Calculated properties

[PET-MAD-S 1.6 (machine-learned potential)] Ga6AsSb5 [Cm, No. 8]: elastic Debye temperature θD = 260.9 K
[r²SCAN] dhcp Al: elastic Debye temperature θD = 493.2 K [observed: Al (3-layer polytype, Fm-3m): Debye temperature 394 K (calorimetric, Debye curve fitted where Cm = half of 3R)]
[GFN1-xTB (tight binding)] B4PAs2Sb [Pmm2, No. 25]: elastic Debye temperature θD = 646.5 K
[PET-OMAD-S (machine-learned potential)] ordered Ge0.875Sn0.125 [Pmn21, No. 31]: elastic Debye temperature θD = 286.4 K
[GGA-PBE] LiAsO2 [R-3m]: elastic Debye temperature θD = 483.4 K
[GGA-PBE] Ni [Fm-3m, No. 225]: elastic Debye temperature θD = 492.1 K [observed: Debye temperature 450 K (fcc)]
[GGA-PBEsol] NbHfC2 [P4/mmm, No. 123]: elastic Debye temperature θD = 643.3 K
[r²SCAN] Ga2InYO6 [P-3m1, No. 164]: elastic Debye temperature θD = 525.9 K
[r²SCAN] AlB2-type VB2 [P6/mmm]: elastic Debye temperature θD = 1160 K [observed: Debye temperature 850 K (calorimetric, low-temperature specific heat)]
[GGA-PBE] NiMoSi [F-43m, No. 216]: elastic Debye temperature θD = 341.5 K
[GGA-PBE] ordered Hf0.5Zr0.5N [P4/mmm, No. 123], on the lattice of HfTiN2: elastic Debye temperature θD = 624.2 K
[GGA-PBEsol] Sr3SeTe2 [P-6m2, No. 187]: elastic Debye temperature θD = 214.8 K
[PET-OMat-S (machine-learned potential)] ordered AlSb0.25As0.75 [Pmm2, No. 25]: elastic Debye temperature θD = 352.1 K
[MACE-MPA-0+D3(BJ) (machine-learned potential)] Ga2In4P3Sb3 [Cm, No. 8]: elastic Debye temperature θD = 231.8 K
[GGA-PBEsol] MgNaBO3 [C2/c, No. 15]: elastic Debye temperature θD = 525.8 K
[GGA-PBE] In2MoO6 [P42/mnm]: elastic Debye temperature θD = 471.0 K
[GGA-PBEsol] LiIrAl2 [Fm-3m], on the lattice of LiIrGa2: elastic Debye temperature θD = 405.4 K
[GGA-PBEsol] TaLuO4 [Cmmm, No. 65]: elastic Debye temperature θD = 441.9 K
[GGA-PBEsol] Ag3In [P-6m2]: elastic Debye temperature θD = 213.1 K
[GGA-PBEsol] ordered In0.75Ga0.25P0.5As0.5 [P-4m2, No. 115]: elastic Debye temperature θD = 282.1 K
[GGA-PBEsol] VHfN2 [P4/mmm, No. 123]: elastic Debye temperature θD = 608.9 K
[AM05] NbTaC2 [P4/mmm]: elastic Debye temperature θD = 645.3 K
[GGA-PBEsol] Be3Cd3S5Se [P3m1, No. 156]: elastic Debye temperature θD = 313.1 K
[PET-OMat-S (machine-learned potential)] ordered AlP0.6As0.4 [Cm, No. 8]: elastic Debye temperature θD = 460.0 K